r2SCAN+rVV10 predicts that the etch step (*O)SiF3 + H2O(g) → *OH + SiF3(OH)(g) (H2O breaking the last Si-O back bond; once the site has reacted with 2 HF) on amorphous SiO2 with 4.1 F per nm² (at the Si that starts bonded to F at 1.56, F at 1.57, F at 1.57 and O at 1.60 Å, whose 1.60 Å bond breaks, 1.45 nm² cell) (remark: one patch of a glass that a learned potential made; one site of one small amorphous model; the surface is metastable, as it has a lower form) has a Si-O distance at the transition state (a bond that the reaction forms) of 1.74 Å, a O-H distance at the transition state (a bond that the reaction forms) of 1.22 Å, an oxygen–hydrogen separation in the transition state for the bond that breaks of 1.21 Å, a silicon–oxygen separation in the transition state for the bond that breaks of 1.92 Å and a lower bound on the imaginary frequency of the transition state of 942 1/cm.

r2SCAN with HSE06 band edges gives vanadium substituting for Mg in rutile MgF2 (P42/mnm) (remark: this method missed its lab check on levels) a zero-phonon line for hole capture in charge state 0 of 4.96 eV, a relaxation energy E_rel (hole capture, initial charge 0) of 1.72 eV, an average phonon energy ⟨ħω⟩ for hole trapping at a defect of charge 0 of 62 meV, a lower bound on the electron–phonon coupling strength (Huang–Rhys S) for hole capture at defect charge 0 of 27.7, a crossing-point barrier for nonradiative multiphonon hole capture by the center in charge state 0 of 1.54 eV and a PL band width W(300 K) for hole capture by the 0 state of 0.84 eV.

r2SCAN-D4/SMD//B3LYP-D4 predicts that the aqueous cleavage of the Hf-O bond of Hf(OH)3-OHf(OH)3 (a cluster model of HfO2) by F⁻ (4 further explicit waters, etchant at 1 mol/L, a path on which the metal first binds the new group) (remark: this method missed its lab check; the metal has fewer neighbors than in many solids, so may react far more easily than its film; the metal may hold too few waters; ωB97M-V's barriers on metals are below measured ones; forms with a further bridge, which can be much lower, were left out) has an overall free-energy barrier ΔG‡ (25 °C, largest climb from the reactants or any earlier minimum) of 51.3 kJ/mol and a decadic logarithm of the Eyring–Polanyi rate per bond in s⁻¹ at 25 °C with etchant at 1 mol dm⁻³ of 3.8.

optB88-vdW//rev-vdW-DF2 gives SiH3N(CH3)2 adsorbed on the Si/Ti-terminated Ti5Si3(0001) surface (remark: the same calculation in rev-vdW-DF2 missed its lab check; the program warned about an electronic state) a chemisorption or physisorption energy (negative if bound) of -2.97 eV and a formation energy (gas-phase reference states: CH4, NH3, SiH4, H2) of -1.39 eV.

r2SCAN with HSE06 band edges gives the point defect Au_Al in ordered Ga0.25Al0.75P (P-43m) (chemically ordered alloy) (remark: spin-orbit coupling matters here, and is left out; less sure for a partly filled d or f shell) a (1+/0) donor level above the valence band of 0.35 eV, a (1+/0) donor level below the conduction band of 1.95 eV, a (0/1-) acceptor level above the valence band of 1.04 eV, a (0/1-) acceptor level below the conduction band of 1.27 eV, a (1-/2-) double acceptor level above the valence band of 1.50 eV and a (1-/2-) double acceptor level below the conduction band of 0.81 eV.

r²SCAN predicts that a Ga atom (bonded to 4 O; 2.30 Å from the defect) at an O vacancy holding two H (charge 0; as two H on metals; the missing O was bonded to 2 In and 1 Ga; nearest metals Ga at 1.9 Å, Ga at 2.7 Å, In at 2.9 Å, Ga at 3.2 Å and In at 3.3 Å) in amorphous In-Ga-O with In:Ga = 1:2 (remark: such values missed their lab check; a learned potential made the glass) has a ⁷¹Ga quadrupolar coupling constant C_Q of 20.6 MHz and a quadrupolar asymmetry of 0.51.

r²SCAN gives a Si dangling bond (backed by three O) with added F near the interface of nitrided SiO2 on Si(110) (6.1 Å from interface 1 on the amorphous SiO2 side) (remark: one site in one model; the site was built around H, so may be tight; a lower structure may be missing; not checked against measurements) a passivation energy relative to F2 molecules (negative if exothermic) with the Fermi level at Si midgap of -6.19 eV and a passivation energy with HF, releasing 1/2 H2 (negative if exothermic, Fermi level at Si midgap) of -3.37 eV.

r²SCAN predicts that the point defect K_Ru in RuSi (Pm-3m) (rich limits from the elemental reference phases or the onset of spontaneous vacancy formation, neglecting secondary compound phases) (remark: not checked against measurements; may not be converged with the cell's size) has a K impurity formation energy in the Ru-rich limit, referenced to bulk K of 7.19 eV and a K impurity formation energy in the Si-rich limit, referenced to bulk K of 6.92 eV.